- hexagonal Ir3Ti2Zr3 (space group P6_3/mcm, #193): r2SCAN ⟨q_Bader⟩(Zr) 1.39 e, ⟨q_Bader⟩(Ti) 1.34 e, ⟨q_Bader⟩(Ir) -2.28 e
- Y2Sc3Pd2 (space group C2/m): r2SCAN ⟨q_Bader⟩(Y) 1.14 e, ⟨q_Bader⟩(Sc) 0.95 e, ⟨q_Bader⟩(Pd) -2.57 e
- Sr2Zn3SnGe4 (space group P-4m2): r2SCAN ⟨q_Bader⟩(Sr) 1.41 e, ⟨q_Bader⟩(Zn) 0.06 e, ⟨q_Bader⟩(Sn) 0.04 e, ⟨q_Bader⟩(Ge) -0.77 e
- monoclinic MgY4S7 (space group Cm, #8): r2SCAN ⟨q_Bader⟩(Y) 2.04 e, ⟨q_Bader⟩(Mg) 1.71 e, ⟨q_Bader⟩(S) -1.41 e
- MoRu3 (space group Imm2): r2SCAN ⟨q_Bader⟩(Mo) 0.71 e, ⟨q_Bader⟩(Ru) -0.24 e
- monoclinic In5ZnMg6 (space group P2/m, #10): r2SCAN ⟨q_Bader⟩(Mg) 1.44 e, ⟨q_Bader⟩(Zn) -1.15 e, ⟨q_Bader⟩(In) -1.49 e
- RbGaGeS4 (space group P21): r²SCAN+rVV10 ⟨q_Bader⟩(Rb) 0.85 e, ⟨q_Bader⟩(Ga) 1.31 e, ⟨q_Bader⟩(Ge) 1.44 e, ⟨q_Bader⟩(S) -0.90 e
- orthorhombic SrAgNaBr4 (space group Imma, #74): r²SCAN+rVV10 ⟨q_Bader⟩(Na) 0.87 e, ⟨q_Bader⟩(Ag) 0.52 e, ⟨q_Bader⟩(Sr) 1.58 e, ⟨q_Bader⟩(Br) -0.74 e